Simulation summary

| compound | system | method | remark | E_mix (reference: ScCl3 and FeCl3 sheets of the same type) [meV atom⁻¹] |
|---|---|---|---|---|
| ScFeCl6 | nanosheet | MACE-MPA-0 (machine-learned potential) | doubtful: the cell and its end members may not have kept one structure | 22.49 |